First-principles data

NbSiC2 (P3m1) | PBEsol | heat of formation 0.03 eV atom⁻¹
scandium barium tin oxide Sc2BaSnO6 (R3) | LDA (remark: doubtful: it includes the strain energy of another functional's geometry) | heat of formation -3.22 eV atom⁻¹
strontium aluminum zirconium oxide SrAl2ZrO6 (I-42m) | LDA | heat of formation -3.43 eV atom⁻¹
Al4Sb3As (P-43m) | PBE+D3(BJ) (remark: doubtful: it includes the strain energy of another functional's geometry) | heat of formation -0.14 eV atom⁻¹
NbReSSe3 (P3m1) | PBE+D3(BJ) | heat of formation -0.55 eV atom⁻¹
PbGe2Si5 (R3m) | PBE | heat of formation 0.18 eV atom⁻¹
GeBi2Sb2S7 (P-3m1) | rev-vdW-DF2 | heat of formation -0.40 eV atom⁻¹
aluminum indium gallium oxide Al2InGaO6 (P-6m2) | PBE | heat of formation -1.96 eV atom⁻¹
intermetallic FeCoPtNi (Pmmm) | SevenNet-0 (machine-learned potential) | heat of formation -0.06 eV atom⁻¹
barium aluminum zirconium oxide BaAl2ZrO6 (R32) | r2SCAN (remark: doubtful: it includes the strain energy of another functional's geometry) | heat of formation -3.18 eV atom⁻¹
ZrSSe, atomically thin sheet | PBEsol | heat of formation -1.46 eV atom⁻¹
cubic pyrochlore Ca2Ta2O7 | PBE | heat of formation -3.06 eV atom⁻¹
lutetium aluminum oxide LuAlO3 (C2/m) | r2SCAN (remark: doubtful: it includes the strain energy of another functional's geometry) | heat of formation -3.55 eV atom⁻¹
MnSiS3, atomically thin sheet | LDA | heat of formation -0.61 eV atom⁻¹
titanium zirconium molybdenum carbide Ti2ZrMoC4 (C2/m) | MACE-MPA-0 (machine-learned potential) | heat of formation -0.65 eV atom⁻¹
Ge2SiN4 (Imma) | MACE-MPA-0 (machine-learned potential) | heat of formation -0.34 eV atom⁻¹
KNO2 (Imm2) | PBEsol+D3(BJ) (remark: doubtful: it includes the strain energy of another functional's geometry) | heat of formation -1.06 eV atom⁻¹; vs observed: KNO2 (rhombic): formation enthalpy = -88.39 kcal/mol, or -0.9582 eV/atom (298 K)
InGaPAs (Pmm2) | PBE | heat of formation -0.28 eV atom⁻¹
cobalt nickel zinc phosphide Co9Ni3Zn2P7 (P-6) | PBE | heat of formation -0.49 eV atom⁻¹
hafnium zirconium titanium oxide HfZr2TiO8 (Pmm2) | PBEsol | heat of formation -3.35 eV atom⁻¹
zirconium hafnium sulfide Zr4HfS10 (Immm) | r2SCAN | heat of formation -1.51 eV atom⁻¹
21R-SiC (R3m) | r2SCAN+rVV10 (remark: doubtful: it includes the strain energy of another functional's geometry) | heat of formation -0.36 eV atom⁻¹; vs observed: SiC (β, cubic, F-43m): formation enthalpy = -65.3 kJ/mol (298 K)
potassium yttrium copper oxide KYCuO3 (Imm2) | PBE | heat of formation -1.87 eV atom⁻¹
tantalum tungsten chromium carbide TaWCrC (P-3m1) | PET-OMat-S (machine-learned potential) | heat of formation 0.03 eV atom⁻¹
AgCu3O2 (R-3m) | PBEsol | heat of formation -0.35 eV atom⁻¹
intermetallic BaSrGa8 (C2/m) | PBE | heat of formation -0.42 eV atom⁻¹
Mo4S5Se3 (Pm), Pm site ordering, fraction of unlike pairs = 55% | SevenNet-l3i5+D3(BJ) (machine-learned potential) | heat of formation -0.88 eV atom⁻¹
lead aluminum hafnium oxide PbAl2HfO6 (I-42m) | PBE (remark: doubtful: it includes the strain energy of another functional's geometry) | heat of formation -2.58 eV atom⁻¹
potassium vanadium sulfide KVS2 (R3m) | PBE (remark: doubtful: it includes the strain energy of another functional's geometry) | heat of formation -0.99 eV atom⁻¹
GaAlPSb (Pmm2) | PBE | heat of formation -0.28 eV atom⁻¹
cesium rubidium vanadium fluoride CsRbVF6 (Cmcm) | PBE+U | heat of formation -3.18 eV atom⁻¹
La2F3Br3 (P-6) | PBEsol | heat of formation -3.11 eV atom⁻¹